First-principles data

MACE-MPA-0 (machine-learned potential) predicts that NiFeB (Ima2, No. 46) has a lowest ω_opt(Γ) (< 0 if imaginary) of 120.8 cm^-1.

PBE+D3(BJ) predicts that a sheet of SnCuO2 (P4mm, No. 99) (3-layer-thick film) (remark: doubtful) has an electron work function of 5.06 eV.